{"compound": "tetragonal Nb₃MoC₄", "space_group": "I4/mmm", "system": "keeping the Zr₃MoC₄ lattice", "method": "r2SCAN", "C33 [GPa]": 394.5, "C44 [GPa]": 145.5, "ν_H": 0.202, "polycrystalline longitudinal sound velocity [km s⁻¹]": 7.413, "polycrystalline transverse sound velocity [km s⁻¹]": 4.532, "Debye temperature from elastic constants [K]": 646.2}
{"compound": "trigonal WMo₂TiSe₈", "space_group": "P3m1", "method": "rVV10", "C33 [GPa]": 53.93, "C44 [GPa]": 10.87, "ν_H": 0.265}